Formula & Theory & Remark & Result \\
\hline
the reaction CO2* → CO* + O* on Mo(321) & harmonic transition-state theory on rev-vdW-DF2 & this method missed its lab check on barriers & log10 k_fwd (s⁻¹) at 200 °C 8.7; log10 k_fwd (s⁻¹) at 300 °C 9.5; log10 k_fwd (s⁻¹) at 400 °C 10.0; log10 of the backward rate constant in site⁻¹ s⁻¹ at 300 °C and unit coverages -2.0; log10 of the reactive sticking probability at 300 °C 0.0 \\
the reaction CNH* → NH* + C* on Ru(10-15) & harmonic transition-state theory on RPBE//rev-vdW-DF2 & - & log10 k_fwd (s⁻¹) at 200 °C 1.8; log10 k_fwd (s⁻¹) at 300 °C 3.8; log10 k_fwd (s⁻¹) at 400 °C 5.2; log10 of the backward rate constant in site⁻¹ s⁻¹ at 300 °C and unit coverages 3.5 \\
bond scission of adsorbed CH3CH(CH3)OH that gives CH3CH(CH3)O* and H* on iridium (111) & harmonic transition-state theory on optB88-vdW//rev-vdW-DF2 & the same calculation in rev-vdW-DF2 missed its lab check on barriers & log10 k_fwd (s⁻¹) at 200 °C 6.6; log10 k_fwd (s⁻¹) at 300 °C 7.6; log10 k_fwd (s⁻¹) at 400 °C 8.3; log10 of the backward rate constant in site⁻¹ s⁻¹ at 300 °C and unit coverages 7.3; log10 of the reactive sticking probability at 300 °C -1.6 \\
bond scission of adsorbed SiH2F that gives SiH2* and F* on rhodium (211) & harmonic transition-state theory on rev-vdW-DF2 & this method missed its lab check on barriers; a bond is so stretched that an adsorbate may be little more than its pieces; only an estimate, as no saddle converged & log10 k_fwd (s⁻¹) at 200 °C 0.3; log10 k_fwd (s⁻¹) at 300 °C 2.4; log10 k_fwd (s⁻¹) at 400 °C 3.9 \\